r²SCAN run on orthorhombic Al4 Ca2 Pd5 Pt1 (space group No. 65) (remark: doubtful: the cell and its end members may not have kept one structure) finished: CaPt3Al2–CaPd3Al2 mixing energy (P6/mmm endmembers as reference) = -5.579 meV atom⁻¹
r²SCAN run on Be17Hf2 (space group R-3m), Zr substituting for Hf, 1 in 4 finished: length of lattice vector a = 7.479 Å, unit-cell parameter c = 10.91 Å, average nearest-neighbor distance at the 19-coordinate dopant site = 2.761 Å, ΔV_atom/V_atom = 0.475 %
LDA run on trigonal S3 Te1 W2 (space group No. 156), S_Te^{×} (site 2 of 2), 36-atom simulation cell, with respect to the elemental phases (remark: doubtful: it includes the strain energy of another functional's geometry) finished: defect formation enthalpy ΔH_f = -1.6 eV
HISS+SOC run on rhombohedral C2 Mo1 Ta1 V1(11-20) slab (space group No. 160), 9.1 Å thick finished: electronic density of states near the Fermi level (within about 0.2 eV) = 0.369 states/eV per atom